Task: estimate the r²SCAN result for a Ga atom (bonded to 5 O; 3.50 Å from the defect) at interstitial H (charge -1; as H on metal; nearest metals In at 1.8 Å, Zn at 2.0 Å, Ga at 2.9 Å, Ga at 3.0 Å and Ga at 3.2 Å) in InGaZnO4 with an amorphous structure (remark: not checked against measurements; a learned potential made the glass; usually not the lowest form at this charge; includes a lasting rearrangement of the glass; without the cell's charged background, about 0.2 eV higher per unit of positive charge; with the core hole its sign may differ).
Answer: initial-state Ga 1s binding-energy shift (relative to its element's mean in the defect-free film) 0.36 eV and initial-state Ga 1s binding-energy shift (relative to the same atom without the defect) 0.16 eV